First-principles data

MgZnS2 in Pmc21, -3.6% uniaxial strain along [010]; DFT-r2SCAN; orientationally averaged effective hole mass (harmonic average) 0.667 mₑ; elastic strain energy 6.100 meV/atom; uniaxial normal stress (compression negative) -2.486 GPa
NpCu4Al8 in I4/mmm; DFT-PBEsol; average volume per atom 14.8 Å³ per atom
NaBaTiBiO6 in F-43m, +1% biaxial strain in the (001) plane, other dimensions held; DFT-r2SCAN (remark: doubtful: two programs disagree under PBEsol); calculated min. direct gap 1.007 eV
ZrMoN<sub>2</sub> in #156; DFT-r2SCAN; crystallographic density D<sub>x</sub> 8.058 g/cc; average nearest-neighbor distance ⟨d<sub>NN</sub>⟩ 2.203 Å; a-axis lattice constant 3.192 Å; c 15.08 Å; avg. NN distance at the Mo site (6 neighbors) 2.209 Å
K<sub>2</sub>PbMnV<sub>2</sub>O<sub>8</sub> in #164; DD-RSH-CAM; net magnetic moment μ 0.36 μ_B/atom
InBi in #187, under uniaxial strain of -2% in the [0001] direction; WC (remark: doubtful: the k-mesh, or the interpolation on it, may be too coarse); electronic DOS in a window of about ±0.2 eV centered on the Fermi energy 0.561 states/eV per atom
Rh<sub>3</sub>Zn<sub>2</sub>Bi in #164; DFT-PBEsol; calculated energy gap 0.00 eV
monoclinic ordered Cu2PbSe0.5S0.5Te2 in Cm; DFT-HSE06; average volume per atom 27.4 Å³ per atom
SnGe3Si10 in R3m, +2% biaxial strain in the (0001) plane, other dimensions held; DFT-PBEsol; electronic DOS in a window of about ±0.4 eV centered on the Fermi energy 0.091 states/eV per atom; elastic strain energy 9.978 meV/atom; mean in-plane normal stress in the tension-positive convention 3.683 GPa
CaHfPb<sub>2</sub>O<sub>6</sub> in #216; SCAN; average volume per atom 14.3 Å³ per atom
VP<sub>2</sub>S<sub>6</sub> in #146; r²SCAN+D3(BJ); a-axis lattice constant 5.886 Å; c 18.76 Å; crystallographic density D<sub>x</sub> 2.702 g/cc; average nearest-neighbor distance ⟨d<sub>NN</sub>⟩ 2.067 Å
COS in #160, 4 GPa; optPBE-vdW; average volume per atom 16.7 Å³ per atom
C<sub>6</sub>H<sub>10</sub>Cl<sub>4</sub>N<sub>4</sub>Pt in #2; r²SCAN+D3(BJ)-ATM; calculated min. direct gap 2.702 eV
GaSeO in #1; MACE-MPA-0 (machine-learned potential) (remark: doubtful); average volume per atom 17.2 Å³ per atom
HfGe<sub>2</sub> in #63; DFT-PBEsol; formation energy -0.57 eV/atom
Zn<sub>3</sub>N<sub>2</sub> in #194; DFT (LDA); average volume per atom 11.2 Å³ per atom
La<sub>4</sub>PtCu<sub>2</sub>Pd in #25; PET-OMat-S (machine-learned potential); average volume per atom 25.6 Å³ per atom
PbSnGePAs in P1; DFT-PBEsol (remark: doubtful: it relaxed to a cell whose proportions differ from the given one's by over 8%); lowest optical phonon frequency at Γ (imaginary shown as negative) 56.49 cm^-1
Ta<sub>3</sub>MoN<sub>2</sub> in #164, ordered P-3m1 structure with 25% unlike-atom pairs; PET-OMAD-S (machine-learned potential); polycrystalline transverse sound velocity 2.565 km/s; Debye temperature from elastic constants 366.4 K
H<sub>6</sub>SeSBr<sub>2</sub> in #160, (0001) in-plane biaxial strain of -0.5%; r²SCAN+D3(BJ) (remark: doubtful: it relaxed to a cell whose proportions differ from the given one's by over 8%); average volume per atom 15.5 Å³ per atom
HgPbF<sub>6</sub> in #147; WC; electronic DOS in a window of about ±0.4 eV centered on the Fermi energy 0.163 states/eV per atom
C<sub>8</sub>H<sub>7</sub>BrO<sub>2</sub> in #2, 4 GPa; rVV10 (remark: without LO-TO splitting); highest-frequency Γ mode without LO–TO splitting 3165 cm^-1
W3Ir in Pm-3n; MACE-MPA-0 (machine-learned potential); lowest optical phonon frequency at Γ (imaginary shown as negative) -39.64 cm^-1
H<sub>2</sub>MgF<sub>4</sub> in #12; HSE06+BSE; E<sub>b</sub> (lowest direct exciton) 1.616 eV; energy of the lowest optically active exciton 7.790 eV; n(589 nm) with excitonic effects 1.437
Mg$_5$SSe$_4$SnTe in Cm; DFT-PBEsol; avg. NN distance at the Mg site (6 neighbors) 2.777 Å
Ba<sub>3</sub>SrCu<sub>4</sub>O<sub>8</sub> in #8, (010) in-plane biaxial strain of +1%; DFT-PBEsol (remark: doubtful); elastic strain energy 1.371 meV/atom
Rb<sub>2</sub>ScSbSe<sub>4</sub> in #10; DFT-r2SCAN; effective mass of electrons 0.36 mₑ
UO<sub>2</sub>Br in #63, under uniaxial strain of +2.4% in the [100] direction; optB86b-vdW+U; maximum local spin moment 1.089 μ_B; elastic strain energy 12.55 meV/atom; uniaxial normal stress (compression negative) 7.803 GPa
monoclinic benzene (C<sub>6</sub>H<sub>6</sub>) in #14, 1 GPa; DSH; calculated min. direct gap 6.925 eV
PtOF<sub>3</sub> in #12, constrained to the NiOF<sub>3</sub> lattice; DFT (LDA); electronic DOS in a window of about ±0.2 eV centered on the Fermi energy 1.064 states/eV per atom
C<sub>2</sub>H<sub>8</sub>N<sub>2</sub> in #14, 1 GPa; TASK; effective mass of electrons 0.63 mₑ
monoclinic ReHf2S5Te in #8; rev-vdW-DF2 (remark: doubtful: the average over energy may be far from the value at the Fermi level itself, and can even change the other way); electronic DOS in a window of about ±0.2 eV centered on the Fermi energy 0.394 states/eV per atom